Computed values

Q: What does r²SCAN+D3(BJ)-ATM give for a neutral Mg vacancy (next to 8 Mg, 5 Pt and 2 Zr) in Mg3ZrPt2 in Pmc21 (24-atom cell, from the pure elements)?
A: The E_form is 2.16 eV.